DFT results

Within r2SCAN with HSE06 band edges, YPt3 on a Si (111) substrate (remark: this method failed its lab check) is found to have an n-type Schottky barrier of 0.35 eV and a p-type Schottky barrier of 0.76 eV. Within r2SCAN+rVV10 with HSE06 band edges, a film of cubic Laves phase LuIr2 (111) on rhombohedral Al2O3 (01-12) (remark: this method failed a lab check: a barrier's change between two metals on one substrate) is found to have an n-type Schottky barrier of 3.69 eV and a p-type Schottky barrier of 4.50 eV. Within r2SCAN+rVV10 with HSE06 band edges, Ga (010)/YAlO3 (001) (orthorhombic perovskite type) is found to have an n-type Schottky barrier of 3.36 eV. a Pr2Si2O7/GaN gate stack was studied in r2SCAN with hybrid band edges (remark: a learned potential made the glass; this method failed a lab check: barrier for electrons; 4f levels left out), where its conduction band offset (Pr2Si2O7 relative to GaN) equals 2.731 eV. Within r2SCAN with HSE06 band edges, MoNi3 on Si(111) (remark: this method failed its lab check) is found to have an n-type Schottky barrier of 0.54 eV and a p-type Schottky barrier of 0.58 eV. Within r2SCAN+rVV10 with HSE06 band edges, Rh (111)/LaOCl (001) (matlockite type) is found to have an n-type Schottky barrier of 2.10 eV. Within r2SCAN+rVV10 with HSE06 band edges, Cu (001)/Zr-terminated CaZrO3 (010) (orthorhombic perovskite type) is found to have an n-type Schottky barrier of 2.21 eV. Hf4CuSi4 on Ga2AsP(110) was studied in r2SCAN with HSE06 band edges (remark: this method failed its lab check), where its n-type Schottky barrier equals 0.97 eV and its p-type Schottky barrier equals 0.84 eV. a film of cubic V3Ge (110) on orthorhombic BiTaO4 (110) was studied in r2SCAN+rVV10 with HSE06 band edges (remark: this method failed a lab check: a barrier's change between two metals on one substrate), where its n-type Schottky barrier equals 0.76 eV and its p-type Schottky barrier equals 3.46 eV. Within r2SCAN+rVV10 with HSE06 band edges, Fd-3m ZrMo2(100) on I4/mcm AgAuF4(100) (remark: this method failed a lab check: a barrier's change between two metals on one substrate) is found to have an n-type Schottky barrier of 0.86 eV and a p-type Schottky barrier of 1.44 eV. Sc on an AlGaN2 (000-1) substrate was studied in r2SCAN with HSE06 band edges (remark: this method failed its lab check), where its n-type Schottky barrier equals 1.45 eV and its p-type Schottky barrier equals 2.74 eV. Within r2SCAN+rVV10 with HSE06 band edges, Cu (001)/ThO2 (111) (fluorite type) is found to have an n-type Schottky barrier of 2.44 eV. Within r2SCAN+rVV10 with HSE06 band edges, a film of L12 NbRh3 (110) on orthorhombic perovskite YScO3 (100) (remark: this method failed a lab check: a barrier's change between two metals on one substrate) is found to have an n-type Schottky barrier of 2.47 eV and a p-type Schottky barrier of 3.83 eV. Ca(001) on ScN(001) (rock salt structure) was studied in r2SCAN+rVV10 with HSE06 band edges, where its n-type Schottky barrier equals -0.52 eV. Within r2SCAN with hybrid band edges, after melting in r2SCAN, a Hf0.8La0.2O1.9/Ge gate stack (remark: this method failed its lab check) is found to have a conduction band offset (Hf0.8La0.2O1.9 relative to Ge) of 2.827 eV and a valence band offset (hole barrier) of 2.778 eV. a film of hexagonal NbN (10-10) on cubic Y3Al5O12 (110) was studied in r2SCAN+rVV10 with HSE06 band edges (remark: this method failed a lab check: a barrier's change between two metals on one substrate), where its n-type Schottky barrier equals 3.03 eV and its p-type Schottky barrier equals 3.22 eV.